Q: What does PBE give for SiGeO4 (P63mc) (remark: doubtful: it includes the strain energy of another functional's geometry)?
A: The energy of mixing from SiO2 and GeO2 in the P63/mmc structure is 5.424 meV/atom.